DFT results

r²SCAN run on orthorhombic K5H4Cl in Immm finished: volume per atom = 25.0 Å^3/atom